Calculated properties

Crystal  Space group  System  Method  Density of states within about 0.2 eV of the Fermi energy [states/eV per atom]  ΔE vs. the undeformed cell [meV/atom]  Stress in shear [GPa]
tetragonal NbRu2Al3  P4/mmm, No. 123  +3.38% shear strain between [001] and [100]  MS-PBEl  0.689  6.352  4.186